Crystal, Space group, Method, Mean atomic volume [Å³ per atom]
orthorhombic SrAuO2, No. 65, DFT (r2SCAN), 15.6